When Na₂SO₄·H₂O (Pmn2₁) is calculated with DFT-PBEsol, the net magnetic moment is 0.00 μB per atom. When ScTi2VC4 (R-3m) is calculated with DFT (r2SCAN), the density is 4.81 g/cm³, the energy above competing phases is 87 meV/atom, the cohesive energy is 6.79 eV/atom and the states at Fermi level is 0.16 per eV per atom. We ran r2SCAN+D4 on MoPoO₄(SO₄) (P3m1) and found that its net magnetic moment is 0.00 μB per atom. When rhombohedral bismuth triselenide is calculated with hybrid DFT (HSE06), the calculated band gap is 0.88 eV. Experiment gives it a band gap of 0.27 eV (tetradymite, 298 K). We ran r2SCAN+rVV10 on La₂OSeF₂ (R3̄m) and found that its calculated least direct gap is 3.20 eV. When BaSnTe₂ (R3̄m) (temperature: 600, carriers: holes, doping: 19) is calculated with DFT-PBEsol, the longitudinal modulus, as AMSET was given it is 65 GPa and the speed of longitudinal sound is 3.3 km/s. We ran hybrid DFT (HSE06) on Cs₂CaBr₄ (I4/mmm) and found that its calculated band gap is 5.61 eV. We ran DFT (r2SCAN) on TiBe (Cmcm) and found that its formation energy is -0.09 eV per atom.